When the (10-10) surface of Sc3ZnAl3Si2 (space group P-62m) (5.8 Å film) is calculated with r2SCAN, the DOS near EF (about ±0.2 eV) is 0.369 states/eV per atom. We ran MACE-MPA-0 (machine-learned potential) on phosphorus at the sulfur position in germanium(II) sulfide (GeS) (space group R3m) (1 in 16) and found that its substitution energy is 0.68 eV. We ran PBEsol on the (10-10) surface of MgAu2AgAl2 (space group P-3m1) (11.6 Å film) and found that its surface energy γ is 1.29 J/m2. We ran r2SCAN on a neutral Ba vacancy (site 1 of 2) in Ba2SrCaO4 (space group P2/m) (32-atom cell) and found that its theoretical widest gap in the density of states around EF is 2.958 eV and its theoretical occupied-unoccupied gap is 0.077 eV.